DFT results

With PBEsol ΔSCF on r2SCAN+rVV10 geometries, we obtain for a Mo atom (bonded to 5 Cl, and to O of the surface) of intact adsorbed MoCl5 on α-cristobalite SiO2(101) with 2.4 OSiMe3 and 2.4 OH per nm² (coverage 0.61 per nm²) (remark: not checked against measurements; one of several forms of this termination; less sure, as electrons probably drifted into a level that the hole pulls down; about the mean of a spin-split line; functionals disagree widely; less sure for a transition metal in a compound) a core-level Mo 3d5/2 binding-energy shift (relative to Mo bonded to 6 C in gaseous hexacarbonylmolybdenum) of 1.95 eV. With hybrid DFT (HSE06), we obtain for In_Si near the a-SiO2/a-InGaZnO4 interface (a-SiO2 side, 0.9 Å from interface 2, site with 4 O nearest neighbors) (remark: one site in one model; includes a wider rearrangement of the stack; involves a charge at which the stack's own anions bond to each other; not converged with the cell's size; this method missed its lab check) an effective correlation energy U (charge 0) of 0.73 eV. With transition-state theory with Eckart tunneling on ωB97M-V//ωB97X-D3(BJ), we obtain for the oxidative addition RuH2(PF3)3(g) + SiH2Cl2(g) → RuH2(SiH2Cl)Cl(PF3)3(g) (remark: this method missed its lab check on rates; overstated, as the saddle lies below the reactants; may be far slower at low pressure) a log10 of the rate constant in cm³ molecule⁻¹ s⁻¹ (100 °C, high-pressure limit) of -12.9, a log10 of the rate constant in cm³ molecule⁻¹ s⁻¹ (200 °C, high-pressure limit) of -13.6, a log10 of the rate constant in cm³ molecule⁻¹ s⁻¹ (300 °C, high-pressure limit) of -14.1 and a log10 of the rate constant in cm³ molecule⁻¹ s⁻¹ (400 °C, high-pressure limit) of -14.4. Calculations on a Si dangling bond (backed by three Si, a centre of the Pb family) near the interface of SiO2 on strained Si0.75Ge0.25(110), lattice-matched in-plane to Si (0.9 Å into the Si0.75Ge0.25 from interface 1, total charge 0, reaction: Si• + NH3 → Si-NH2 + H) with r2SCAN+rVV10 (remark: one path at one site in one model; the bonds that change differ from those named; the released atom ends up bonded, not free; not checked against measurements) yield an energy of the transition state relative to the neutral dangling bond alone and NH3 in the gas of 0.50 eV. With optB88-vdW on rev-vdW-DF2 geometries, we obtain for an ordered monolayer of the thiol C6H6S (R-SH → RS* + H*, R = phenyl, H* on a surface anion) on bare tetragonal SrTiO3(001), TiO2-ended (4.95 molecules per nm², 3 per cell) (remark: this kind of calculation missed its lab check; such changes were mostly too negative; not every molecule is bonded to the surface; protons moved, so the layer isn't quite the equation's product) a change in work function on coating (the step in the vacuum level, with no band bending) of 0.39 eV. With TASK, we obtain for N_O near the a-Al2O3/a-InGaZn4O7 interface (a-Al2O3 side, 2.3 Å from interface 1, site with 4 Al nearest neighbors) (remark: one site in one model; shallow levels aren't counted; includes a wider rearrangement of the stack) a stable charge with the Fermi level at the VBM of amorphous InGaZn4O7 of 4 e and a stable charge with the Fermi level at the CBM of amorphous InGaZn4O7 of -1 e. With TASK on r2SCAN+rVV10 geometries, we obtain for a short-circuited TiN(111)/Al0.67Sc0.33N(0001)/TiN(111) capacitor with a wurtzite film and Ti-terminated electrodes (8 cation planes thick, ordered alloy with zigzag chains of the rarer cation, rock-salt TiN strained to fit the film, abrupt single-domain model, with Sc in place of all the outermost cations at its top interface, at the bottom electrode) (remark: the same calculation in r2SCAN+rVV10 missed its lab check; the electrode is strained by up to 5.6%; carriers spilled into the film in r2SCAN+rVV10, so barriers and fields reflect a pinned band edge, not the interface; includes any change in the interface's bonding) a change in the electron barrier on polarization switching (pointing away from the electrode minus toward it) of -1.38 eV. With HISS, we obtain for the Ga_In–V_In center in bixbyite In2O3 (No. 206) (In sites with 6 O ligands, mean bond length 2.19 Å, and 6 O ligands, mean bond length 2.19 Å, net spin moment 0 μB when the charge is -1 and 1 μB when it is -2, metastable geometry at charge -1) (remark: a lower electronic state was found; one charge is never the lowest (negative U); one vibration describes it poorly; from an extrapolated curve; such barriers missed their lab check, and real ones can be far lower) a Marcus capture barrier (electron capture at charge -1) of 0.65 eV. With PBEsol on HSE06 geometries, we obtain for Ti_i in ZB GaAs (charge state +2, S = 1, approximately C_3v symmetry) a net spin on all the As atoms of 0.33 electrons, a net spin on all the Ga atoms of 0.24 electrons and a net spin on all the Ti atoms of 1.44 electrons. With ωB97M-V//ωB97X-D3(BJ), we obtain for the gas-phase ion-pair formation e⁻ + Ru(CO)2(tBu-dad) → Ru(CO)(tBu-dad)⁻ + CO⁺ + e⁻ (tBu-dad: 1,4-di-tert-butyl-1,4-diazabutadiene) (remark: not checked against measurements; a ground state's spin is unsure) a thermochemical threshold energy at 0 K of 15.10 eV. With hybrid DFT (HSE06), we obtain for the Ti_Ga–Zn_Ga center in monoclinic Ga2O3 (q = +1, S = 1/2, 4-fold and 6-fold coordinated Ga sites with mean O–Ga distances of 1.84 and 2.00 Å, approximate C1 symmetry) a net spin on all the Ga atoms of -0.02 electrons, a net spin on all the O atoms of 1.02 electrons, a net spin on all the Ti atoms of 0.00 electrons and a net spin on all the Zn atoms of 0.00 electrons. With hybrid DFT (HSE06), we obtain for P_Zn in ordered Mg0.25Zn0.75Se (No. 215) (atomically ordered alloy) a distance from the P atom to its nearest neighbour, Se (charge 0) of 2.42 Å, a displacement of the P atom from the lattice site (charge 0) of 0.63 Å, a distance from the P atom to its nearest neighbour, Zn (charge -1) of 2.42 Å and a displacement of the P atom from the lattice site (charge -1) of 0.83 Å. With PBE0-D3(BJ)//ωB97X-D3(BJ), we obtain for the reactant adduct in the vapor-phase protolysis step Mo(NH2)3Cl + NH3 → Mo(NH2)4 + HCl (triplet spin state) (remark: not checked against measurements) an enthalpy at 298 K relative to the separated reactants of -81.4 kJ/mol. With LAK on r2SCAN geometries, we obtain for an O atom (bonded to 4 In; 2.89 Å from the defect) at an O vacancy holding two H (charge +2; as one H on metal and a hydroxyl; the missing O was bonded to 3 In and 1 Zn; nearest metals In at 2.1 Å, In at 2.3 Å, Zn at 2.3 Å, In at 2.6 Å and Ga at 3.3 Å) in amorphous oxide with a metal composition of In:Ga:Zn = 4:1:1 (remark: such values missed their lab check; a learned potential made the glass) a quadrupole coupling C_Q of ¹⁷O of -1.51 MHz. With HSE06 on r2SCAN geometries, we obtain for an O atom (bonded to 3 In and 1 Ga; 3.38 Å from the defect) at interstitial H (charge -1; as a hydroxyl; nearest metals In at 2.1 Å, In at 2.4 Å, In at 2.4 Å, In at 2.7 Å and In at 2.8 Å) in a-In-Ga-O (cation ratio In:Ga = 2:1) (remark: such values missed their lab check; a learned potential made the glass; the structure isn't a minimum in HSE06; it may ionize in a larger cell; metals trap two of the electrons, and in HSE06 such forms are almost never as stable as charge +1) a quadrupole coupling C_Q of ¹⁷O of 2.67 MHz. With PBE0-D3(BJ) on r2SCAN+rVV10 geometries, we obtain for the reaction Si-Si + NH3 → Si-NH2 + H-Si of one molecule with one Si-Si bond in a-SiOₓ (x = 1.75, Si40O70 model) (a single Si–Si bond, 2.3 Å, chosen for a low product, whose attacked Si has 3 O and 1 Si nearest neighbours and whose leaving Si has 3 O and 1 Si at angles of 110°, 110° and 111° to it) (remark: the glass is a bond-switching model) a calculated gap of the cell at Γ (before the molecule comes) of 6.37 eV, a calculated gap of the cell at Γ (with the molecule beside it, before it reacts) of 6.32 eV, a calculated gap of the cell at Γ (at the transition state) of 6.31 eV and a calculated gap of the cell at Γ (in the product) of 6.33 eV. With r2SCAN ΔSCF on HSE06 geometries, we obtain for a Hf atom (bonded to 7 O at 1.99 to 2.43 Å; 2.7 Å from the defect's centre; 1.0 Å into the amorphous HfO2 from the interface) at interstitial H (charge +1; 0.7 Å into the amorphous HfO2 from the interface) in a stack of bilayer of a-HfO2 on top of a-Al2O3 (remark: atoms' shifts narrowly missed their lab check; one small model of the interface; includes a wider rearrangement of the stack; the frozen core made Hf's shifts 21% too large in test molecules) a core-level Hf 4f binding-energy shift (relative to the mean line inside the amorphous HfO2 without the defect) of 0.70 eV. Calculations on an isolated slab with 6 metal-atom layers built from bulk ferroelectric Pca21 HfO2 in the (100) orientation (polar axis c, 1×2 cell, bare, doped with 1 Nb for Hf and 1 N for O per 51 Å² cell, dopants in the middle layers) with r2SCAN+rVV10 (remark: not checked against measurements; the doped film is only metastable) yield a mean effective coordination number of Nb of 5.4, a mean bond length of Nb of 2.011 Å, a mean Bader charge of Nb of 2.73 e, a mean number of cations bound to N of 4, a mean bond length of N of 2.160 Å and a mean Bader charge of N of -1.55 e. With RPBE//rev-vdW-DF2, we obtain for the elementary step Si2H6* → 2 SiH3* on a tetragonal MoSi2(112) slab with Si termination and 6.5 Br/nm² preadsorbed (1.24 nm² surface supercell) (remark: the layer has a lower arrangement that the search missed; the surface itself rearranges; DFT didn't follow the whole path) an energy of the transition state relative to the gas-phase reactant of 3.06 eV and an energy of the transition state less that on the clean surface, both relative to the gas of 2.12 eV. Calculations on B_Si near the interface of SiO2 with the polar (0001) and (000-1) faces of 4H-SiC (1.5 Å into the amorphous SiO2 from interface 2, the C face, (000-1), of 4H-SiC against SiO2, at a site bonded to 1 C + 3 O) with DFT (r2SCAN) (remark: one site in one model; the same calculation in HSE06 missed its lab check) yield a transition level above valence band of 4H-SiC (0/-1) of 0.81 eV. Calculations on the band of the C-C stretch of CH bonded to two C and Hf (mixed with the bend of CH bonded to two C and Hf; C-C stretch of CH3 bonded to C; the 3rd highest in wavenumber of 3 such; one mode per cell) at the reacting site after the step Si-H* + Hf(MeCp)2Me(OMe) → Si-Hf(MeCp)2(OMe)* + CH4 on Si(100)-(2×1)-H phase with all dimers doubly occupied as H–Si–Si–H (1.2 nm² supercell) with DFT (PBEsol) (remark: the product may have lower forms) yield a mean length of the stretching bonds of 1.420 Å. Calculations on an O atom (in C9H21O3Ti; bonded to C and Ti; accepting an H bond from N; one of 3 alike) of the adsorbed product of the step N-H* + Ti(OiPr)4 → N-Ti(OiPr)3* + iPrOH on TiN(111), with a full layer of NH in the places of the next N (coverage 1.08 per nm²) with r2SCAN on r2SCAN+rVV10 geometries (remark: an idealized termination; the product may have lower forms; the hole is probably overscreened in this small cell) yield a Bader charge of O (with the core hole, counting its charge) of -0.72 e and an adsorbate's gain of Bader electrons with the core hole (which overstates the charge transfer) of 0.57. With ωB97M-V/C-PCM//B3LYP-D4, we obtain for Si–Si bond oxidation by H2O2 in the presence of NH3 in water (SiH2F-SiH3 cluster model of Si) (stepwise oxidation mechanism, with 3 additional explicit waters, etchant as a preformed complex at 1 M) (remark: this method missed its lab check; the change with temperature is unreliable) a log10 of the Eyring rate per bond in s⁻¹ (80 °C, 1 mol/L of preassociated etchant) of 5.5. Calculations on a surface Si atom (bonded to 3 Co and 3 Si, and to N of the adsorbate; 0.1 Å below the adsorbate-free surface's top heavy atom) beside intact adsorbed benzotriazole on bare CoSi2(111), ending in a Si-Co-Si trilayer (coverage 0.91 per nm²) with r2SCAN ΔSCF on r2SCAN+rVV10 geometries (remark: its lab check passed, but had no case like this) yield a core-level Si 2p3/2 binding energy (from the Fermi level, calibrated to one measured line) of 99.71 eV, a core-level Si 2p3/2 binding-energy shift (relative to the substrate's own line) of 0.32 eV, an initial-state part of the Si 2p3/2 shift (relative to the substrate's own line) of 0.30 eV and a final-state (screening) part of the Si 2p3/2 shift (relative to the substrate's own line) of 0.02 eV.